DFT (PBEsol) predicts that Sc₃InGaN₅ (Imm2) has a ΔHf of -1.18 eV per atom.

HSE06 hybrid DFT gives W₄Se₂STe₅ (Cm) (remark: doubtful: it includes the strain energy of another functional's geometry) an energy relative to the composition-weighted average of W₄Se₃Te₅ and W₄S₃Te₅ in their Cm forms of 1.684 meV atom⁻¹.

r2SCAN meta-GGA predicts that La₂Au₄Zn₂AlGa (C222) (remark: doubtful: two programs disagree under PBEsol) has a lattice parameter a of 6.160 Å and a cell parameter along the b axis of 11.15 Å.

r²SCAN+D3(BJ) predicts that Cu substituting for Cd in MgCdZn2O4 (I-4) (1 in 5) has a total spin moment per cell of 1 μ_B and a largest single-site spin moment (m_max) of 0.666 μ_B.

HSE06 hybrid DFT gives a Hf substitutional on Ti (HfTi) in TiNi₂Si₆ (P-3m1) (sublattice concentration 1/4) an energy of substitution of 0.11 eV.

r2SCAN meta-GGA predicts that Zr₆O₃N (R3) has a volume per atom of 14.4 Å3/atom.

AM05 predicts that Ag substituting for Pt in Pt2In3 (P-3m1) (16.7% Ag) has an electronic density of states near the Fermi level (within about 0.4 eV) of 0.260 states/eV per atom.

DFT (PBEsol) predicts that the Fe₅Co (11-20) surface (P-3m1) (7.9 Å thick layer) has a vacuum work function of 4.96 eV.

PET-MAD-S 1.6 (machine-learned potential) gives CsRbAg₂SSe (Pm) a volume per atom of 37.1 Å3/atom.

DFT (PBEsol) gives the Co₃Ni (100) surface (Pmmn) (6.0 Å thick layer) a vacuum work function of 5.13 eV.

In experiments on bulk As2Se3 (amorphous), the optical gap is 1.76 eV (300 K, liquid quenched). evGW0@PBEsol gives a sheet of arsenic triselenide (As₂Se₃) (P-3m1) (1 ML) a calculated E_gap of 1.19 eV.

optB88-vdW gives the Pt₈Sn (100) surface (I4/mmm) (8.4 Å thick layer) (remark: doubtful: it includes the strain energy of another functional's geometry) a surface energy of 2.03 J m-2.

HISS gives Sc₃Se (I-4) a calculated E_gap of 0.00 eV.

DFT-LDA predicts that a neutral N vacancy (site 1 of 2) in Zr8Ga4CN3 (P-3m1) (48-atom cell) has an electronic density of states near the Fermi level (within about 0.4 eV) of 0.426 states/eV per atom.

DFT-LDA gives Ta₂NbW₃ (Cmmm) an electronic density of states near the Fermi level (within about 0.4 eV) of 0.711 states/eV per atom.

DFT (PBEsol) gives CsAcCl₄ (Fd-3m) (remark: doubtful) a hole effective mass (harmonic mean over directions) of 2.794 m0.